First-principles data

Calculations on Co3Ni4Ga5 (P-3m1) with r²SCAN yield a modulus of rigidity (G) of 62 GPa and a Young's modulus E of 167 GPa.